Calculated properties

| formula | symmetry | theory | mean Mo-site bond distance (CN = 10) [Å] |
|---|---|---|---|
| TaNbMoSi6 | P2 | r2SCAN meta-GGA | 2.667 |